Simulation summary

Co₂PdNi₂ (110) [I4/mmm] (3.6 Å film) was studied in r²SCAN, where its DOS near EF (about ±0.2 eV) equals 1.191 states/eV per atom, its spin polarisation in the vicinity of the Fermi level equals -67.57 % and its maximum site-projected spin moment equals 2.174 μB.